Computed values

| crystal | symmetry | system | functional | remark | heat of solution without zero-point correction [eV] | ΔE_sol (with r2SCAN ZPE correction) [eV] |
|---|---|---|---|---|---|---|
| ScAl | Pm-3m | H trapped at a vacancy of Al, H next to 1 Al and 4 Sc, including the vacancy's formation, H taken from H2 gas, removed Al referred to the pure element | r2SCAN+rVV10 on rescaled r2SCAN geometries | not checked against measurements | 1.03 | 1.05 |